Crystal, Case, Method, Remark, Result
hydrogen interstitial in melt-quenched amorphous InGaZnO4 (270 K/ps), "168-atom sample no. 1, Fermi level at the conduction band minimum, against ½H2", DD-PBE0, "a learned potential made the glass; the activation energy is too high, to judge by measurements", lowest formation energy plus long-range migration barrier (charge +1) 0.92 eV
amorphous SiO2 with 4.1 OH per nm², "tricarbonyl(trimethylenemethane)ruthenium adsorbed on a full inhibitor layer of HCOOH (bound by HCOOH + OH* → CHO2* + H2O; 4.1 per nm²), less one molecule per cell,, 1.45 nm² cell", transition-state theory on r2SCAN+rVV10, not checked against measurements; one patch of a glass that a learned potential made; the slab has a lower form; with estimated vibrations, Arrhenius activation energy of molecular desorption (250 °C) 0.48 eV; log10 of the prefactor of molecular desorption in s⁻¹ (250 °C) 17.6; log10 of the rate constant of molecular desorption in s⁻¹ (150 °C) 11.8; log10 of the rate constant of molecular desorption in s⁻¹ (250 °C) 12.9